Computed values

Calculations on a (10-10) slab of Y3PTe2 in P-3m1 (10.7 Å film) with HSE06 yield an electronic DOS in a window of about ±0.2 eV centered on the Fermi energy of 0.429 states/eV per atom.

Calculations on a (100) slab of Cu2ZnAl2 in Pmmn (8.1 Å film) with optB86b-vdW yield an electronic DOS in a window of about ±0.2 eV centered on the Fermi energy of 0.351 states/eV per atom.

With HSE06, we obtain for a (100) slab of LaPtGa2Al in Imm2 (12.8 Å film) an electronic DOS in a window of about ±0.2 eV centered on the Fermi energy of 0.439 states/eV per atom.

Calculations on a (0001) slab of MgPd4Sn2 in R-3m (14.5 Å film) with PBEsol yield an electronic DOS in a window of about ±0.2 eV centered on the Fermi energy of 0.489 states/eV per atom.